Simulation summary

According to r2SCAN+rVV10, averaged at 300 K, AgAlGeO4 (#82) has an average hole effective mass of 3.60 m_0.